Crystal, Symmetry, System, Method, Remark, Result, expt.
Heusler ScPd2In, Fm-3m, -, r²SCAN+rVV10, -, volume 17 Å³ per atom, -
CeSiO4, I41/amd, "gap: HSE06, wavelength: 589, thickness: 500", "r²SCAN with independent particles and HSE06's gap, at 589 nm", -, "refractive index at 589 nm, if that lies below the direct gap 2.19; birefringence at 589 nm, if that lies below the direct gap 0.046", -
Pd2Au3, "Cmcm, No. 63", -, DFT (r2SCAN), -, bulk modulus 164 GPa, -
Hf5ZrC4, "C2/m, No. 12", (201)-oriented surface, DFT (r2SCAN), perhaps lowered by a distortion, surface energy 2.4 J/m², -
Sc2SiTe, R-3m, -, DFT (r2SCAN), -, volume 23 Å³ per atom, -
Ca2Sb, "I4/mmm, No. 139", -, DFT (r2SCAN), -, formation energy -1.1 eV per atom, -
Bi3InSe6, R3m, -, rev-vdW-DF2, -, density 7.17 g/cm³; energy above competing phases 1 meV/atom, -
B2 ZrZn, -, -, the RPA on formation and cohesion (on r²SCAN's orbitals), -, cohesive energy by the RPA 3.83 eV per atom, -
RbKSiO3, Ama2, -, DFT (r2SCAN), -, volume 17 Å³ per atom, -
AgFeF5, C2/c, -, r²SCANh, -, calculated least direct gap 2.43 eV; density 4.33 g/cm³; energy above competing phases 11 meV/atom, -
Al2TeS2, "I41md, No. 109", -, DFT (r2SCAN), -, formation energy -1.0 eV per atom, -
Cs2NaTlF6, "Fm-3m, No. 225", (110)-oriented surface, DFT (r2SCAN), -, surface energy 0.4 J/m², -
MgGa, "I41/a, No. 88", (110)-oriented surface, DFT (r2SCAN), -, surface energy 0.7 J/m², -
alpha-LiAlH4, P21/c, -, DFT (r2SCAN), -, density 0.94 g/cm³; energy above competing phases 28 meV/atom; cohesive energy 2.62 eV/atom, "density = 0.917 g/cm³ (relative density), cohesive energy = 1472.7 kJ/mol (298 K)"
Mo2MnB2, "P4/mbm, No. 127", -, DFT (r2SCAN), -, net magnetic moment 0.0 μB per atom, -
Ag2CdSiS4, "Pc, No. 7", -, DFT (r2SCAN), -, volume 22 Å³ per atom, -
Li5PS4Cl2, Amm2, -, r²SCAN+rVV10, -, volume 18 Å³ per atom, -
GeI3, "R-3, No. 148", (2-1-16)-oriented surface, r²SCAN+rVV10, -, surface energy 0.1 J/m², -
Al2CS, "I-42d, No. 122", -, AFQMC on the volume (with the RPA's size correction and r²SCAN's curve), -, bulk modulus by AFQMC 118.1 GPa; volume by AFQMC 15.25 Å³ per atom, -
rhombohedral GeTe, -, -, rev-vdW-DF2, -, density 6.03 g/cm³; energy above competing phases -52 meV/atom, density = 6.2 g/cm³
SrAl2Se4, Cccm, -, diffusion Monte Carlo on cohesion (with LDA's fixed nodes), -, cohesive energy by diffusion Monte Carlo 4.20 eV per atom, -
Ti4CuN2, "Cmcm, No. 63", -, DFT (r2SCAN), -, shear modulus 122 GPa; Young's modulus 305 GPa, -
Ag2ZnGeTe4, "I-4, No. 82", -, hybrid DFT (HSE06), -, formation energy -0.3 eV per atom, -
B5H9, "I4mm, No. 107", (332)-oriented surface, DFT (r2SCAN), -, surface energy 0.0 J/m², -
Lu4CoGe8, "Pmm2, No. 25", -, PBEsol+DMFT at 600 K with a fixed double counting, -, "magnetic ions' share of the states at the poorer edge of the gap by DMFT, taken as 0 if there is no gap or a wide band sets it 0.00 %", -
TlAg2GaSe4, I-4, -, HSE06+D3, -, bulk modulus in HSE06 57 GPa; shear modulus in HSE06 14 GPa; Young's modulus in HSE06 40 GPa; mean sound speed 1.683 km/s; shear modulus of the softest plane and direction 8.5 GPa, -
C54 TiGe2, -, (131)-oriented surface, DFT (r2SCAN), -, work function 4.3 eV, -
alpha-LiGaO2, -, -, hybrid DFT (HSE06), -, calculated least direct gap 6.12 eV, "LiGaO2 (orthorhombic, Pna21): band gap = 5.6 eV"
Mg2V2O7, C2/c, -, hybrid DFT (HSE06), -, calculated band gap 4.7 eV, -
Sr2Nb2O7, "Cmc21, No. 36", -, HSEsol, -, calculated least direct gap 4.27 eV; density 5.29 g/cm³; energy above competing phases -12 meV/atom, "band gap = 3.9 eV (layered perovskite), density = 5.206 g/cm³ (from XRD lattice parameters)"
CaSn4Te5, "I4/mmm, No. 139", -, hybrid DFT (HSE06), -, calculated band gap 0.5 eV, -
alpha-Nb2C, "Pnma, No. 62", -, DFT (r2SCAN), -, net magnetic moment 0.0 μB per atom, -